compound  space group  functional  lowest direct bandgap of the r²SCAN bands used as model input [eV]  measured
matlockite-type BrFPb  -  r²SCAN  3.02  -
antifluorite Rb2S  -  r²SCAN  2.81  -
ordered Cd0.75Zn0.25Se  P-43m, cubic  r²SCAN  1.22  -
MoSe2  P-6m2, hexagonal  r²SCAN  1.46  MoSe2 (P63/mmc): smallest direct gap = 1.42 eV (bulk)
ordered CuGaTe1.5S0.5  C2, monoclinic  r²SCAN  0.83  -
Ca5HSb3  Pnma, orthorhombic  r²SCAN  1.54  -
BrMoS  F-43m, cubic  r²SCAN  1.10  -
Ag2AuCuI4  I-4, tetragonal  r²SCAN  1.13  -